Calculated properties

[HSE06] sphalerite TeZn, phosphorus substituting for zinc (PZn), net charge +1 e (remark: from a small supercell, whose images affect the defect strongly): nearest-neighbor P–Te distance (4 Te atoms) = 2.71 Å, P–Te stretching force constant for the 4 nearest Te neighbors = 2.4 eV/Å²